First-principles data

crystal & space group & theory & result \\
\hline
monoclinic YNb$_2$O$_6$ & C2/m & r2SCAN+rVV10, from the Fermi surface & mean plasma frequency 1.46 eV \\
orthorhombic YMoB$_4$ & Pbam & AMSET (on r2SCAN's bands) & mobility of electrons in the photodiode 364.2 cm²/(V s); mobility of holes in the photodiode 471.9 cm²/(V s) \\
tetragonal MgHgS$_2$ & P$\bar{4}$m2 & r2SCAN+rVV10 & density 5.01 g/cm³; energy above competing phases 57 meV/atom; cohesive energy 3.09 eV/atom \\
orthorhombic Hf$_2$AlSi$_2$ & Immm & r²SCAN & magnetic moment 0.00 μB/atom \\